First-principles data

beta-Al2Ca3N4, nitrogen antisite on the aluminum site by r²SCAN with HSE06 band edges -> number of unpaired spins in charge state +2 0.00, number of unpaired spins in charge state 0 0.00, number of unpaired spins in charge state -1 1, number of unpaired spins in charge state -2 2, number of unpaired spins in charge state -3 1, number of unpaired spins in charge state -4 0.00